Computed values

According to r2SCAN-L, ZrSn3Te8 [Cm] has a calculated energy gap of 0.0 eV.